compound; space group; case; method; remark; relative change in the (10-10) interplanar spacing [%]
ordered CdSe0.25Te0.75; R3m; +2% isotropic strain within the (10-10) plane; GGA-PBEsol; -; -2.033
Ti4C3; R-3m; -1.5% isotropic strain within the (10-10) plane; GGA-PBEsol; -; 1.933
Ta2CS; R-3m; -1.2% isotropic strain within the (10-10) plane; GGA-PBEsol; -; 0.949
Mg2Sn2As3; R3m; -2% isotropic strain within the (10-10) plane; GGA-PBE; -; 1.466
Mn3PtN; R-3m; +2% isotropic strain within the (10-10) plane; GGA-PBEsol; -; -2.995
PdAu; R-3m; +1.2% isotropic strain within the (10-10) plane; GGA-PBEsol; -; -1.460
ordered Mg0.8Zn0.2O; R-3m; +3% isotropic strain within the (10-10) plane; GGA-PBE; -; -1.531
CoPd; R-3m; -1.5% isotropic strain within the (10-10) plane; GGA-PBEsol; -; 1.353
ordered Mg0.75Zn0.25O; R-3m; -1.5% isotropic strain within the (10-10) plane; GGA-PBEsol; doubtful; 0.803
TiWCP; R3m; +3.6% biaxial strain in the (10-10) plane; GGA-PBEsol; -; -2.377
ordered Mg0.5Cd0.5Sc2Al; R-3m; -1% isotropic strain within the (10-10) plane; LDA; -; 0.625
ordered Si0.5Ge0.5; R-3m; +3% isotropic strain within the (10-10) plane; GGA-PBE; -; -1.339
ordered Sn0.25Ge0.75Te; R-3m; +0.8% isotropic strain within the (10-10) plane; GGA-PBEsol; -; -0.542
InBP2; R3m; +3% biaxial strain in the (10-10) plane; GGA-PBE; -; -2.059
AlBNAs; R3m; -0.75% isotropic strain within the (10-10) plane; GGA-PBEsol; -; 0.305
BaPb2C2O6F2; R-3m; -2.25% isotropic strain within the (10-10) plane; rev-vdW-DF2; -; 1.922